Simulation summary

[DFT-r2SCAN] Hg4Zn2Se3Te2S [Cm]: energy of mixing ΔE_mix (reference states: Hg4Zn2Se3Te3 and Hg4Zn2Se3S3, both in space group P3m1) = 5.814 meV/atom
[DFT-PBEsol] Hg8Zn4Se6TeS5 [Cm]: energy of mixing ΔE_mix (reference states: Hg4Zn2Se3Te3 and Hg4Zn2Se3S3, both in space group P3m1) = 5.002 meV/atom
[DFT-HSE06] Hg8Zn4Se6Te3S3 [Cm, no. 8] (remark: doubtful: it includes the strain energy of another functional's geometry): energy of mixing ΔE_mix (reference states: Hg4Zn2Se3Te3 and Hg4Zn2Se3S3, both in space group P3m1) = 6.224 meV/atom